{"formula": "the reaction CHC* → CH* + C* on Ru(0001)", "xc": "optB88-vdW//rev-vdW-DF2", "remark": "the same calculation in rev-vdW-DF2 missed its lab check", "activation barrier from the adsorbed reactant [eV]": 1.03}
{"formula": "melt-quenched amorphous InGaZnO4 (quench rate 3 K/ps)", "case": "In atom (bonded to 6 O at 2.10 to 2.37 Å), defect-free, melt-quenched sample 3", "xc": "DFT (r2SCAN)", "remark": "such values missed their lab check, which had only other elements; a learned potential made the glass", "quadrupole coupling C_Q of ¹¹⁵In [MHz]": 176, "field-gradient asymmetry η": 0.58}
{"formula": "a-InGaZnO (In:Ga:Zn = 1:1:4)", "case": "In atom (bonded to 5 O at 2.06 to 2.15 Å), defect-free, melt-quenched sample 4", "xc": "HSE06 on r²SCAN geometries", "remark": "such values missed their lab check, which had only other elements; a learned potential made the glass", "quadrupole coupling C_Q of ¹¹⁵In [MHz]": 209}
{"formula": "bixbyite yttrium sesquioxide", "case": "Ar interstitial", "xc": "DFT (r2SCAN)", "remark": "this charge state isn't settled", "Bader charge of the Ar atom (defect charge -1) [e]": -0.06, "Bader charge of the Ar atom (defect charge -2) [e]": -0.06}
{"formula": "iridium thermal ALD on Ir(111), precursor IrCl3, second reactant CH3CH2I, third reactant H2", "case": "doses: 10 Pa for 2 s then 100 Pa for 10 s then 100 Pa for 10 s, with 5 s purges", "xc": "a mean-field microkinetic model on optB88-vdW//rev-vdW-DF2 (worse than guessing on published processes)", "remark": "this model missed its lab check", "lowest temperature of the ALD window (scanned from 50 to 400 °C) [°C]": 100, "highest temperature of the ALD window (scanned from 50 to 400 °C) [°C]": 225}
{"formula": "polar orthorhombic (Pca21) HfO2 with Sn on 6.25% of the cation sites", "case": "(111) film at +2% biaxial strain, one quasi-random Hf30Sn2O64 cell", "xc": "DFT (r2SCAN)", "remark": "not checked against measurements", "mean static permittivity (at fixed strain)": 24.2, "static permittivity normal to the film (at fixed strain)": 22.2, "mean optical permittivity": 4.67, "static permittivity along the long axis a (at fixed strain)": 19.3, "static permittivity along b (at fixed strain)": 26.5, "static permittivity along the polar axis c (at fixed strain)": 26.8}
{"formula": "monoclinic hafnium(IV) oxide", "case": "Ru incorporated on the Hf sublattice, charge +2, spin 1, about C1 symmetry, nucleus: Hf with 7 O at 2.03 to 2.23 Å, 3.43 Å from the atom with the most spin", "xc": "hybrid DFT (HSE06)", "remark": "hardly checked against measurements for such a metal; the isotropic part lacks core polarization", "isotropic ¹⁷⁷Hf hyperfine coupling a [MHz]": 5.87, "axial ¹⁷⁷Hf hyperfine coupling b (A∥ = a + 2b) [MHz]": 0.88}
{"formula": "bare CoSi2(111), ending in a Si-Co-Si trilayer", "case": "surface Co atom (bonded to 7 Si, and to S of the adsorbate; 0.3 Å below the adsorbate-free surface's top heavy atom) beside intact adsorbed BuSH, coverage 0.91 per nm²", "xc": "r²SCAN+rVV10", "shortest bond length Co-Si [Å]": 2.28, "longest bond length Co-Si [Å]": 2.53, "bond length Co-S (to the adsorbate) [Å]": 2.25}
{"formula": "beta-trisilicon tetranitride", "case": "defect pair of O incorporated on the N sublattice and C incorporated on the Si sublattice, q = +1, N site (3 × Si, 1.73 Å)", "xc": "DFT (r2SCAN)", "Bader charge of Si (mean over 2 atoms 3.5 Å from the defect's centre) [e]": 3.07, "Bader charge of N (mean over 2 atoms 3.7 Å from the defect's centre) [e]": -2.31, "Bader charge of N (one atom 3.9 Å from the defect's centre) [e]": -2.32}
{"formula": "amorphous Ti35Al15N50 with one Ti atom replaced by Mo", "case": "average over sites", "xc": "DFT (r2SCAN)", "remark": "not checked against measurements; a learned potential made the glass; some hops differ from the host atom's; sites were chosen for an easy hop of the host's atom", "binding energy to a neighbouring Ti vacancy (positive if they attract) [eV]": -0.10}
{"formula": "dissociative ionization of gas-phase AsH(NH2) by electron impact to give As(NH2)⁺ + H + 2e⁻", "xc": "PBE0-D3(BJ)//ωB97X-D3(BJ)", "remark": "not checked against measurements", "thermochemical threshold energy at 0 K [eV]": 10.39}
{"formula": "perovskite CaTiO3 with 5 Zr for Ti in 8 formula units", "case": "one quasi-random cell, stress-free, space group P1", "xc": "DD-PBE0 on r²SCAN+rVV10 geometries", "remark": "not checked against measurements", "calculated band gap [eV]": 4.88}
{"formula": "surface-fluorinated α-Al2O3(0001), 10.2 F nm⁻²", "case": "ligand transfer F* + SiCl2(CH3)2 → Cl* + SiFCl(CH3)2, which hands Cl to a top Al atom (originally bonded to 2 O and 2 F), in-plane supercell area: 1.37 nm2", "xc": "rev-vdW-DF2//r²SCAN+rVV10", "remark": "not checked against measurements; the starting site has a lower form", "adsorption energy before reaction (negative if bound) [eV]": -0.56, "reaction energy (from the separated reactants to the separated products) [eV]": -0.22, "reaction energy (from the separated reactants to the adsorbed products, before desorption) [eV]": -0.52, "desorption energy of the gaseous product [eV]": 0.29}
{"formula": "polar orthorhombic (Pca21) HfO2 with Gd on 6.25% of the cation sites and compensating vacancies on 1.56% of the O sites", "case": "(001) film at +2% biaxial strain, one quasi-random Hf30Gd2O63 cell", "xc": "r²SCAN+rVV10", "mean Born effective charge of Gd [e]": 3.99, "mean Born effective charge of Hf [e]": 5.17, "mean Born effective charge of O [e]": -2.59}
{"formula": "a-InGaZnO (In:Ga:Zn = 3:1:1)", "case": "In atom (bonded to 5 O; to 6 O without the defect; 3.87 Å from the defect) at an O vacancy (charge 0; the missing O was bonded to 3 In; nearest metals In at 1.7 Å, In at 2.0 Å, In at 2.6 Å, Zn at 3.3 Å and In at 3.6 Å)", "xc": "LAK on r²SCAN geometries", "remark": "such values missed their lab check, which had only other elements; a learned potential made the glass", "quadrupole coupling C_Q of ¹¹⁵In [MHz]": -346}
{"formula": "clean Mo(110)", "case": "reaction [C6H5N]H* + Mo(NMe2)4 → [C6H5N]Mo(NMe2)3* + HNMe2 (Mo(NMe2)4 = tetrakis(dimethylamido)molybdenum) at a full inhibitor layer of aniline (bound by aniline → C6H6N* + ½ H2; 2.6 per nm²), less one molecule per cell,, 1.54 nm² periodic slab model", "xc": "rev-vdW-DF2//r²SCAN+rVV10", "remark": "not checked against measurements", "reaction energy (from the separated reactants to the adsorbed products) [eV]": -0.79, "reaction energy (from the separated reactants to the separated products) [eV]": -0.60}